DFT results

monoclinic Rb3KZn2Ge2 [Pm, monoclinic], Sr(Rb) defect (site 3 of 3), 1 in 12
functional: PBEsol
substitution energy: -0.20 eV

monoclinic Co2Ni2CuRu2 [Pm, monoclinic]
functional: r²SCAN
density of states within about 0.4 eV of the Fermi level: 1.053 states/eV per atom
spin polarisation near the Fermi level: -27.60 %
largest spin moment on one atom: 2.023 μB

(001)-oriented cubic SrPtIn surface [P2_13, cubic], 7.0 Å film
functional: HSE06
theoretical band gap: 0.00 eV

Sr3NiPtO6 [R-3c], neutral F interstitial, 44-atom cell
functional: r2SCAN+rVV10
theoretical widest gap near the Fermi level: 1.723 eV
theoretical gap between filled and empty levels: 0.000 eV

BaGa [P63/mmc], (11-20) surface, 11.2 Å film
functional: HSEsol
work function: 2.62 eV

tetragonal Ti3Co5Al2 [P4/mmm, tetragonal]
functional: PBEsol
elastic constant C13: 130.7 GPa
elastic constant C33: 295.6 GPa
elastic constant C44: 94.14 GPa
largest spin moment on one atom: 0.932 μB
Poisson's ratio (Hill average): 0.311
longitudinal speed of sound in a polycrystal: 6.574 km/s

ScZr2Au6 [C2/m]
functional: PBEsol
bulk modulus: 154 GPa

Pt2GeBi [Pbcm], (010) surface, 3.6 Å film
functional: r²SCAN
density of states within about 0.2 eV of the Fermi level: 0.673 states/eV per atom